DFT results

## clean (0001) surface of ruthenium, reaction Ru(tmm)(CO)3 → Ru(tmm)(CO)2* + CO* (Ru(tmm)(CO)3 = tricarbonyl(trimethylenemethane)ruthenium) at a full inhibitor layer of 3-hexyne (bound by hexyne → C6H9* + ½ H2; 3.2 per nm²), less one molecule per cell,, 1.57 nm² surface unit cell
r2SCAN+rVV10 results
remark: the inhibitors move aside, over an unknown barrier
shorter active Ru-C distance in the transition state: 2.66 angstrom
reacting Ru-C distance at the transition state (longer of two): 2.73 angstrom
transition-state Ru–Ru distance between the reacting atoms: 2.92 angstrom